Simulation summary

When the (100) surface of BaNi2GeSi (Amm2) (no spin) is calculated with r2SCAN+rVV10, the work function is 1.6 eV.
We ran PBE on the O-bridged dimer H3C–Si–O–Si(NH)–SH (strain ε = −1%) and found that its strain and crowding energy is 1.22 eV per dimer.
We ran r²SCAN on trigonal ordered Cs1.5Na0.5WO4 (P-3m1, no. 164) and found that its electron self-trapping energy is 1.23 eV, its depth of the self-trapped electron's level is 2.85 eV and its depth of the level of an electron self-trapped on W is 2.85 eV.
We ran PBE on tetragonal RuReBaP2 (I-4m2, no. 119) and found that its net moment is 0.0 μB/atom.